First-principles data

Q: What does r2SCAN give for the (001) surface of Sc2HfN3 (scandium hafnium nitride) in Immm?
A: The work function is 1.97 eV.

Q: What does r²SCAN+rVV10 give for In2Te2Se in Imm2 (remark: with most of the surface rearranged)?
A: The mean surface energy of the equilibrium shape is 0.43 J/m² and the flatness of the equilibrium shape is 1.11.

Task: estimate the r2SCAN result for Bi2TiO5 (bismuth titanium oxide) in P2_1.
Answer: density 8.19 g/cm³, energy above competing phases 59 meV/atom and cohesive energy 4.93 eV/atom

Q: What does HSE06+D3 give for MgSnS2 (magnesium tin sulfide) in R-3m?
A: The calculated least direct gap is 1.38 eV and the density is 4.23 g/cm³.

Q: What does r2SCAN give for VNiSi (vanadium nickel silicide) in Pnma?
A: The volume is 12.2 Å³ per atom.

Q: What does r2SCAN give for the intermetallic MnFe6Al(001) surface in Cmmm?
A: The surface energy is 2.51 J/m².

Q: What does HSE06 give for Y16In15AlO48 (yttrium indium aluminum oxide) in P-1?
A: The energy of formation is -2.66 eV per atom.

Task: estimate the r²SCAN+rVV10 result for Na3Ba2Ir6B6 in I4/mmm.
Answer: volume 18.8 Å³ per atom

Task: estimate the r2SCAN result for Bi2Mg8Te5 (bismuth magnesium telluride) in I-4m2.
Answer: electronic permittivity by r2SCAN 6.35

Q: What does evGW0 from r²SCAN give for Y3Cu3Sb4 (yttrium copper antimonide) in I-43d?
A: The least direct gap by evGW0 is 0.80 eV.

Q: What does r²SCAN+rVV10 give for CdZn3S4 (cadmium zinc sulfide) in Pmn2_1?
A: The density is 4.39 g/cm³, the energy above competing phases is 8 meV/atom and the cohesive energy is 3.25 eV/atom.

Q: What does r2SCAN give for Ba2FeO4 (barium iron oxide) in I4/mmm?
A: The shear modulus is 47 GPa and the Young's modulus is 123 GPa.

Task: estimate the RPBE result for the intermetallic Pd5AgAu3In(001) surface in C2/m.
Answer: adsorption energy of whole O2 in RPBE -0.18 eV

Task: estimate the r2SCAN result for Zn8Hf12N9 (zinc hafnium nitride) in P-3.
Answer: density 11.67 g/cm³, energy above competing phases 98 meV/atom, cohesive energy 5.72 eV/atom and states at Fermi level 0.31 per eV per atom

Q: What does r²SCAN+U+rVV10 give for Mn7Pt2I14 (manganese platinum iodide) in P-3?
A: The calculated least direct gap is 2.34 eV and the calculated band gap with spin-orbit coupling is 2.11 eV.

Q: What does r²SCAN+rVV10 give for Nb18Sb11Te31 in P3m1?
A: The bulk modulus is 101 GPa.

Task: estimate the HSE06 result for TiNa4TeSe3 in Pnma.
Answer: calculated least direct gap 2.64 eV and calculated band gap with spin-orbit coupling 2.54 eV

Q: What does r2SCAN give for AlHf3N2 (aluminum hafnium nitride) in P6_3/mmc?
A: The bulk modulus is 193 GPa.

Q: What does r²SCAN+rVV10 give for GdNaCs2H4F2 in I4/mmm (remark: the magnetic order is undecided)?
A: The largest atomic moment is 6.82 μB, the magnetisation is 0.43 T and the lead of parallel spins over the best other order is 0.0 meV per magnetic atom.

Q: What does r2SCAN give for PbSiC2 in I-42d?
A: The net moment is 0.00 μB per atom.

Task: estimate the r2SCAN result for Y2IrO6 (yttrium iridium oxide) in P4_2/mnm.
Answer: calculated band gap 0.60 eV

Q: What does r2SCAN give for Ni2GaSi3 (nickel gallium silicide) in R3m?
A: The density is 5.64 g/cm³, the energy above competing phases is -4 meV/atom, the cohesive energy is 4.73 eV/atom and the states at Fermi level is 0.16 per eV per atom.

Q: What does r2SCAN give for LuCuZn2O4 (lutetium copper zinc oxide) in R-3m?
A: The bulk modulus is 140 GPa.

Task: estimate the HSE06 with spin-orbit coupling where it matters, averaged at 300 K, over all directions result for NH4TlGe2Cl6 in Pc (carriers: holes).
Answer: mean hole mass in HSE06 0.61 mₑ

Task: estimate the r2SCAN result for Ca3MgSnTe5 in P3m1.
Answer: shear modulus 24 GPa and Young's modulus 61 GPa

Q: What does r2SCAN give for the (0001) surface of Co2Ge3 (cobalt germanide) in P-3m1?
A: The work function is 4.75 eV.

Task: estimate the HSE06 result for Mo11NbIn3BaS12 in Pm.
Answer: calculated band gap 0.30 eV

Task: estimate the HSE06 result for LaYS4 in P21.
Answer: calculated band gap 1.05 eV

Task: estimate the r2SCAN result for Gd2IrO6 (gadolinium iridium oxide) in P2/c (remark: the magnetic order is undecided).
Answer: net moment 0.00 μB per atom

Q: What does r2SCAN give for the (10-11) surface of Hf2GaN (hafnium gallium nitride) in P6_3/mmc?
A: The work function is 3.89 eV.

Task: estimate the r2SCAN result for Cu2NiSi (copper nickel silicide) in I-4m2.
Answer: energy above competing phases 70 meV/atom and states at Fermi level 0.39 per eV per atom

Q: What does r²SCAN+rVV10 give for In3GaTe4 in I-42m?
A: The net moment is 0.00 μB per atom.